DFT results

| formula | space group | system | method | remark | result |
|---|---|---|---|---|---|
| Fe2Hf3Se4Ti3Zr6 | P31m, trigonal | P = 6 GPa | r2SCAN | - | density of states within about 0.4 eV of the Fermi level 0.696 states/eV per atom |
| Pb2Bi2S5 | P-3m1 | P-3m1 order with 0% unlike pairs | SOGGA | doubtful: it includes the strain energy of another functional's geometry | energy relative to the P-3m1 order with 29% unlike pairs 133.9 meV/atom |